[DFT (PBEsol)] Cs2Ga2As2O (C2/m), (110) surface, 3.8 Å film: surface energy = 0.3 J/m²